Computed values

reaction ScCp2Cl(g) + 4 Al(CH3)3(g) + H2(g) → Al3Sc(s) + AlCl(g) + 2 CpH(g) + 12 CH3(g) by ωB97M-V with measured sublimation enthalpies and rev-vdW-DF2's formation energy of the solid (remark: this method missed its lab check) => heat of reaction at 298 K (ΔH) 24.01 eV
IGZO (space group No. 10), tungsten-vacancy pair (W_In–v_Ga), Ga and Zn ordered in rows, charge +1, spin 1/2, on the In site with 6 O at a mean 2.19 Å, about C1 symmetry, nucleus: In with 6 O at 2.14 to 2.21 Å, 4.85 Å from the atom with the most spin by PBEsol on HSE06 geometries (remark: not fully relaxed) => C_Q(¹¹⁵In) 203 MHz, integrated spin magnetization in the atom's Voronoi volume 0.000 electrons
Rh (space group Fm-3m), cleavage through a sheet of interstitial H in the (111) plane, 4.0 H per nm² or 1 per 4 primitive cells of the plane, neutral cell, cut between atomic planes 2.19 Å apart by RPBE on rescaled r²SCAN geometries (remark: may be of another magnetic state) => relaxed ΔW_sep per H atom (bulk-to-surface E_seg, negative if embrittling) -0.75 eV, relative change in relaxed W_sep vs. the pure crystal -12.8 %
reaction Co(acac)* + O* → Co(CH3C(O)CHC(CH2)O)* + OH* on Co(0001), acac: acetylacetonate by harmonic transition-state theory on RPBE//rev-vdW-DF2 (remark: the barrier may be too low, as DFT didn't follow the whole path) => log10(k_f/s⁻¹) at 200 °C, per site at unit coverages 3.5, log10(k_f/s⁻¹) at 300 °C, per site at unit coverages 5.1, log10(k_f/s⁻¹) at 400 °C, per site at unit coverages 6.2, log10 of the reverse reaction rate per site in s⁻¹ at unit coverages and 300 °C 6.3
substitutional Ga impurity at a lattice site 4.1 Å beneath the (111) surface of Cu by BEEF-vdW on rescaled rev-vdW-DF2 geometries (remark: the same calculation in rev-vdW-DF2 missed its lab check on pure metals) => ΔE for host + GaH3(g) → host with Ga in place of one Cu + 3/2 H2(g) + Cu(s) -1.70 eV
lone Sr atom on a substrate-free pristine 1H-WS2 single layer by rev-vdW-DF2 on r²SCAN+rVV10 geometries (remark: the same calculation in r2SCAN+rVV10 missed its lab check) => depth of the deepest binding site below the free-atom energy (positive if bound) 0.85 eV, E_TS (through-sheet penetration, free atom = 0) 6.98 eV
SiI adspecies on the Si termination of tetragonal MoSi2(112) by optB88-vdW//rev-vdW-DF2 (remark: the same calculation in rev-vdW-DF2 missed its lab check; the surface itself rearranges; some starts fell apart, so it may be short-lived) => ΔE_f (vs. SiH4(g), HI(g), H2(g)) -1.10 eV
single gas-phase pair of neutral Ca and Zr atoms, spin-polarized (unrestricted), lowest state found by scalar-relativistic r²SCAN => difference between the numbers of majority- and minority-spin electrons at 2 Å 4
In-Ga-Zn oxide (amorphous, 1:3:6 metal atomic ratio), Ga atom (bonded to 4 O at 1.76 to 1.96 Å), quenched structure 1, no defects by r²SCAN (remark: such values missed their lab check; a learned potential made the glass) => ⁷¹Ga quadrupole coupling constant (C_Q) -33.2 MHz, asymmetry η_Q of the quadrupole coupling tensor 0.56
amorphous SiO2 with 4.1 OH/nm², band of the twist of CH2 bonded to C and N (mixed with the rock of CH3 bonded to C; 3 modes per cell) at the reacting site before the step O-H* + O-Hf(NEtMe)3* → (O)2Hf(NEtMe)2* + HNEtMe (earlier: Hf(NEtMe)4 binds at O-H and loses NEtMe as HNEtMe), 1.5 nm² surface cell by r²SCAN+rVV10 (remark: one small patch, and a learned potential made the glass) => participation of the named motion in the band 66 %
baddeleyite-type hafnium oxide, copper-on-hafnium substitution, charge 0, spin 1/2, about C1 symmetry, nucleus: O with 3 Hf at 2.07 to 2.15 Å, 2.66 Å from the atom with the most spin by PBEsol on HSE06 geometries (remark: a lower, rearranged state exists) => ¹⁷O Fermi contact term -3.72 MHz, A_dip(¹⁷O) (A∥ = A_iso + 2A_dip) -6.75 MHz, e²qQ/h for ¹⁷O 0.99 MHz, integrated spin magnetization in the atom's Voronoi volume 0.042 electrons
RuO(CH2CHCHCH2) adsorbed on Ru(10-11) by RPBE//rev-vdW-DF2 (remark: the same calculation in rev-vdW-DF2 missed its lab check) => E_form using solid Ru and CH4, H2O and H2 gases as references 4.38 eV
SiO2 on Si3N4, Si atom (bonded to 3 N at 1.76 to 1.82 Å and 1 Si at 2.38 Å; 1.6 Å from the defect's centre; 6.0 Å into the amorphous Si3N4 from the interface) at an N vacancy (charge -1; 4.6 Å into the amorphous Si3N4 from the interface) in a stack by PBEsol ΔSCF on HSE06 geometries (remark: atoms' shifts narrowly missed their lab check; one small model of the interface; the frozen core made Si's shifts 12% too large in test molecules) => Si 2p core-level shift with respect to the mean binding energy in the interior of a-Si3N4 without the defect -1.04 eV, initial-state Si 2p CLS vs. the mean line of the defect-free a-Si3N4 interior -0.62 eV, final-state relaxation component of the silicon 2p photoemission shift from the average line inside the amorphous Si3N4 before the defect is introduced -0.42 eV
CuAu-ordered GaAlAs2 (space group No. 115), tantalum interstitial, alloy with an ordered atomic arrangement by DD-RSH-CAM (remark: a lower state may be missing; this method missed its lab check on levels) => ZPL (e⁻ capture at q = +2) 1.06 eV, reorganization energy for electron capture by the q = +2 defect 0.17 eV, mean phonon energy ħω for electron capture at q = +2 26 meV, lower limit of the Huang-Rhys parameter for electron capture at q = +2 6.7, classical ΔE_b for nonradiative electron capture at charge +2 1.15 eV, PL band maximum ħω_max for radiative capture of a CBM electron in charge state +2 0.89 eV
β-Si3N4(0001) with 6.0 NH2 and 6.0 NH per nm², band of the symmetric N-C stretch of CH3 bonded to N (mixed with the rock of CH3 bonded to N; one mode per cell) at the reacting site after the step N-H* + SiMe3(NMe2) → N-SiMe2(NMe2)* + CH4, 1.5 nm² cell by rev-vdW-DF2 (remark: the product may have lower forms) => mean length of the bonds involved in the stretch 1.457 Å
bare Mo(110) surface, Mo(C6H6)2 adsorbed, surface cell area 1.12 nm², p = 10 Pa by transition-state theory on r²SCAN+rVV10 (remark: a structure isn't fully relaxed; crowded by its periodic images; the adsorbed molecule has a nearly broken bond) => log10 of the equilibrium fractional coverage of the molecular (non-dissociated) precursor state at 250 °C, ignoring its reactions 0.0